Simulation summary

r2SCAN+rVV10 predicts that wurtzite GaN with Mg on 12.5% of the cation sites and Ge on 12.5% of the cation sites (stress-free, one quasi-random Ga36Mg6Ge6N48 cell) (remark: not checked against measurements) has a κ_⊥ (static, perpendicular to c, fixed strain) of 9.66 and a static dielectric tensor component ε_33 at fixed strain of 10.66.

DFT-LDA gives wurtzite GaN with Gd on 16.7% of the cation sites ((0001) film at -3% biaxial strain, one quasi-random Ga40Gd8N48 cell) (remark: not checked against measurements) a κ_⊥ (static, perpendicular to c, fixed strain) of 10.72 and a static dielectric tensor component ε_33 at fixed strain of 12.14.

DFT (PBEsol) gives wurtzite AlN co-doped with Zn (16.7% of cation sites) and Si (16.7% of cation sites) ((0001) film, -1% biaxial strain, one Al32Zn8Si8N48 SQS) (remark: not checked against measurements) a κ_⊥ (static, perpendicular to c, fixed strain) of 8.88 and a static dielectric tensor component ε_33 at fixed strain of 10.18.

DFT-LDA gives wurtzite ZnO with Al on 8.33% of the cation sites and compensating vacancies on 4.17% of the cation sites (stress-free, one quasi-random Zn42Al4O48 cell) (remark: not checked against measurements) a κ_⊥ (static, perpendicular to c, fixed strain) of 8.89 and a static dielectric tensor component ε_33 at fixed strain of 9.87.

DFT (r2SCAN) gives wurtzite Al0.75Sc0.25N with C on 2.08% of the anion sites and O on 2.08% of the anion sites (stress-free, one quasi-random Al36Sc12CN46O cell) a κ_⊥ (static, perpendicular to c, fixed strain) of 9.10 and a static dielectric tensor component ε_33 at fixed strain of 12.85.

r2SCAN+rVV10 predicts that wurtzite AlN co-doped with Ca (8.33% of cation sites) and Zr (8.33% of cation sites) ((0001) film, 0% biaxial strain, one Al40Ca4Zr4N48 SQS) (remark: not checked against measurements) has a κ_⊥ (static, perpendicular to c, fixed strain) of 9.01 and a static dielectric tensor component ε_33 at fixed strain of 11.29.

DFT (r2SCAN) gives Ga-doped wurtzite Al0.75Sc0.25N with Ga on 16.7% of cation sites ((0001) film, +1% biaxial strain, one Al28Sc12Ga8N48 SQS) (remark: not checked against measurements) a κ_⊥ (static, perpendicular to c, fixed strain) of 9.55 and a static dielectric tensor component ε_33 at fixed strain of 12.61.

DFT (r2SCAN) predicts that La-doped wurtzite AlN with La on 16.7% of cation sites ((0001) film, +3% biaxial strain, one Al40La8N48 SQS) (remark: not checked against measurements) has a κ_⊥ (static, perpendicular to c, fixed strain) of 12.04 and a static dielectric tensor component ε_33 at fixed strain of 13.68.

r2SCAN+rVV10 gives In-doped wurtzite Ga0.75Sc0.25N with In on 12.5% of cation sites (σ = 0, single SQS configuration, Ga30Sc12In6N48) (remark: not checked against measurements) a κ_⊥ (static, perpendicular to c, fixed strain) of 10.64 and a static dielectric tensor component ε_33 at fixed strain of 12.80.

r2SCAN+rVV10 gives wurtzite GaN with Mg on 8.33% of the cation sites and Zr on 8.33% of the cation sites ((0001) film at -2% biaxial strain, one quasi-random Ga40Mg4Zr4N48 cell) (remark: not checked against measurements) a κ_⊥ (static, perpendicular to c, fixed strain) of 9.74 and a static dielectric tensor component ε_33 at fixed strain of 11.70.

hybrid DFT (HSE06) gives wurtzite Al0.75Sc0.25N co-doped with Mg (2.08% of cation sites) and Hf (2.08% of cation sites) (σ = 0, single SQS configuration, Al34Sc12HfMgN48) a κ_⊥ (static, perpendicular to c, fixed strain) of 9.02 and a static dielectric tensor component ε_33 at fixed strain of 12.12.

DFT (PBEsol) gives wurtzite AlN co-doped with Mg (16.7% of cation sites) and Si (16.7% of cation sites) ((0001) film, -2% biaxial strain, one Al32Mg8Si8N48 SQS) (remark: not checked against measurements) a κ_⊥ (static, perpendicular to c, fixed strain) of 8.30 and a static dielectric tensor component ε_33 at fixed strain of 9.71.

DFT (PBEsol) gives wurtzite GaN with Ca on 8.33% of the cation sites and Ta on 4.17% of the cation sites (stress-free, one quasi-random Ga42Ca4Ta2N48 cell) (remark: not checked against measurements) a κ_⊥ (static, perpendicular to c, fixed strain) of 10.84 and a static dielectric tensor component ε_33 at fixed strain of 12.08.

DFT-LDA gives Y-doped wurtzite Al0.75Sc0.25N with Y on 16.7% of cation sites ((0001) film, +3% biaxial strain, one Al28Sc12Y8N48 SQS) (remark: not checked against measurements) a κ_⊥ (static, perpendicular to c, fixed strain) of 11.24 and a static dielectric tensor component ε_33 at fixed strain of 19.71.

r2SCAN+rVV10 predicts that w-AlN ((0001) thin film under +3% biaxial strain) (remark: not checked against measurements) has a κ_⊥ (static, perpendicular to c, fixed strain) of 8.32 and a static dielectric tensor component ε_33 at fixed strain of 9.77.

DFT (PBEsol) gives wurtzite AlN co-doped with Zn (16.7% of cation sites) and Ti (16.7% of cation sites) ((0001) film, -3% biaxial strain, one Al32Zn8Ti8N48 SQS) (remark: not checked against measurements) a κ_⊥ (static, perpendicular to c, fixed strain) of 10.26 and a static dielectric tensor component ε_33 at fixed strain of 11.97.

DFT-LDA predicts that wurtzite AlN with Zn on 4.17% of the cation sites and Si on 4.17% of the cation sites (stress-free, one quasi-random Al44Zn2Si2N48 cell) has a κ_⊥ (static, perpendicular to c, fixed strain) of 8.21 and a static dielectric tensor component ε_33 at fixed strain of 9.67.

DFT-LDA gives wurtzite AlN with Y on 16.7% of the cation sites (stress-free, one quasi-random Al40Y8N48 cell) a κ_⊥ (static, perpendicular to c, fixed strain) of 9.49 and a static dielectric tensor component ε_33 at fixed strain of 11.83.

hybrid DFT (HSE06) gives wurtzite GaN co-doped with Be (12.5% of cation sites) and Ti (12.5% of cation sites) (σ = 0, single SQS configuration, Ga36Be6Ti6N48) (remark: not checked against measurements) a κ_⊥ (static, perpendicular to c, fixed strain) of 10.71 and a static dielectric tensor component ε_33 at fixed strain of 12.92.

DFT (r2SCAN) predicts that wurtzite AlN co-doped with Ga (8.33% of cation sites) and Y (8.33% of cation sites) (σ = 0, single SQS configuration, Al40Ga4Y4N48) has a κ_⊥ (static, perpendicular to c, fixed strain) of 8.68 and a static dielectric tensor component ε_33 at fixed strain of 10.20.

hybrid DFT (HSE06) predicts that In-doped wurtzite Al0.67Sc0.33N with In on 12.5% of cation sites (σ = 0, single SQS configuration, Al26Sc16In6N48) has a κ_⊥ (static, perpendicular to c, fixed strain) of 9.59 and a static dielectric tensor component ε_33 at fixed strain of 12.95.

DFT (r2SCAN) gives Y-doped wurtzite GaN with Y on 33.3% of cation sites ((0001) film, -2% biaxial strain, one Ga32Y16N48 SQS) (remark: not checked against measurements) a κ_⊥ (static, perpendicular to c, fixed strain) of 11.47 and a static dielectric tensor component ε_33 at fixed strain of 13.74.

DFT (r2SCAN) predicts that wurtzite AlN with Sc on 50% of the cation sites ((0001) film at -1% biaxial strain, one quasi-random Al24Sc24N48 cell) (remark: not checked against measurements) has a κ_⊥ (static, perpendicular to c, fixed strain) of 10.11 and a static dielectric tensor component ε_33 at fixed strain of 15.24.

DFT (PBEsol) gives wurtzite AlN with Mg on 4.17% of the cation sites and Ti on 4.17% of the cation sites (stress-free, one quasi-random Al44Mg2Ti2N48 cell) a κ_⊥ (static, perpendicular to c, fixed strain) of 8.64 and a static dielectric tensor component ε_33 at fixed strain of 10.51.